{"compound": "ThCs2I6", "space_group": "P-3m1", "system": "(10-10) surface, film 14.5 angstroms in thickness", "method": "r2SCAN", "CBM depth below vacuum [eV]": 2.36}
{"compound": "Ni2Zr2Ge3", "space_group": "Cmcm", "system": "(010) surface, 8.5 Å film", "method": "r2SCAN", "E_surf [J/m²]": 0.87}
{"compound": "AuPtScMg", "space_group": "F-43m", "system": "(110) surface, film 4.6 angstroms in thickness", "method": "r²SCAN+SOC", "E_surf [J/m²]": 1.20}
{"compound": "La3MgBa3Se8", "space_group": "R-3m", "system": "neutral La monovacancy, supercell of 30 atoms", "method": "r2SCAN", "N(E) within ~0.4 eV of E_F [states/eV per atom]": 0.105}
{"compound": "ordered TaW0.2Mo0.8", "space_group": "P4/mmm", "system": "(110) surface, film 9.0 angstroms in thickness", "method": "LDA", "remark": "doubtful", "N(E) within ~0.2 eV of E_F [states/eV per atom]": 0.768}
{"compound": "Ni4SrO8", "space_group": "R-3m", "method": "r2SCAN", "remark": "doubtful: the cell is unstable against strain in DFT", "bulk modulus B_0 [GPa]": 102}
{"compound": "Sc2SrTe4", "space_group": "P21/m", "system": "Ba on the Sr site, sublattice concentration 1/4", "method": "HSE06", "remark": "doubtful: it includes the strain energy of another functional's geometry", "energy of substitution [eV]": -0.22}
{"compound": "angelellite (Fe4As2O11)", "space_group": "P-1", "system": "neutral O vacancy (site 2 of 6), 34-atom cell", "method": "BEEF-vdW", "remark": "not the ground state", "total spin moment per cell [Bohr magnetons]": 36, "largest atomic spin magnetic moment [Bohr magnetons]": 3.989}